{"formula": "Ba5Sb4(201) surface", "sg": "Cmce", "case": "terminated by a half layer of Ba, with Ba and 2 Sb beneath", "xc": "r2SCAN+rVV10", "tensile surface stress averaged over directions [N/m]": 0.1}
{"formula": "LiRb5O2Te", "sg": "P4/mmm", "case": "small electron polaron", "xc": "r2SCAN+rVV10", "remark": "no self-trapped carrier was found", "trapping energy [eV]": 0.00}
{"formula": "PtY2Si3(10-10) surface", "sg": "P6/mmm", "case": "terminated by 2 Y, with PtSi beneath", "xc": "DFT (r2SCAN)", "work function [eV]": 2.47}
{"formula": "wolframite-type scandium tantalate", "sg": "P2/c", "xc": "DFT (r2SCAN)", "nearest neighbours (Ta–O) [Å]": 1.89, "nearest neighbours (Sc–O) [Å]": 2.08}
{"formula": "CuGdO2(01-15) surface", "sg": "R-3m", "case": "terminated by a half layer of GdO2, with Cu beneath, from the bulk band edges", "xc": "hybrid DFT (HSE06)", "ionization potential [eV]": 5.91}
{"formula": "Mo2FeB2", "sg": "P4/mbm", "case": "neutral Fe vacancy, Fe-rich", "xc": "DFT (r2SCAN)", "defect formation energy [eV]": 1.97}
{"formula": "Mg2TiO4", "sg": "P4122", "case": "F on O's site, site 8d at 0.03 0.26 0.75", "xc": "r2SCAN with HSE06 band edges", "remark": "further charges may be stable", "emission width at 300 K (hole capture at charge 0) [eV]": 0.72}
{"formula": "AlMg4(110) surface", "sg": "Immm", "case": "AlMg4-terminated, with AlMg4 beneath", "xc": "DFT (r2SCAN)", "work function [eV]": 3.75}
{"formula": "monoclinic hafnium oxide", "case": "migration of the F_O–V_O pair, q = +1", "xc": "hybrid DFT (HSE06)", "remark": "this method missed its lab check", "migration barrier (within the (1 0 0) plane) [eV]": 3.15}
{"formula": "gamma-tricalcium phosphate", "case": "N at the O position (NO), Wyckoff position 18h (0.16, 0.84, 0.57)", "xc": "hybrid DFT (HSE06)", "remark": "further charges may be stable", "transition level above valence band (+3/+1) [eV]": 1.25, "transition level below conduction band (+3/+1) [eV]": 6.23, "transition level above valence band (+1/0) [eV]": 2.16, "transition level below conduction band (+1/0) [eV]": 5.33, "transition level above valence band (0/-1) [eV]": 2.52, "transition level below conduction band (0/-1) [eV]": 4.96}
{"formula": "Ba3MgSb2O9", "sg": "P63/mmc", "case": "K on Ba's site, site 4f at 1/3 2/3 0.09, in the growth that favours it most", "xc": "r2SCAN with HSE06 band edges", "remark": "further charges may be stable", "formation energy with Fermi level at valence band top (charge +1) [eV]": 2.22, "formation energy with Fermi level at valence band top (charge 0) [eV]": 1.49, "formation energy with Fermi level at valence band top (charge -1) [eV]": 2.27}
{"formula": "rock-salt cadmium sulfide", "sg": "Fm-3m", "case": "Cd self-interstitial (Cd_i), in the growth limit that most favours this defect", "xc": "r2SCAN with HSE06 band edges", "remark": "further charges may be stable", "formation energy with Fermi level at valence band top (charge +2) [eV]": -0.72, "formation energy with Fermi level at valence band top (charge +1) [eV]": 0.50, "formation energy with Fermi level at valence band top (charge 0) [eV]": 1.74}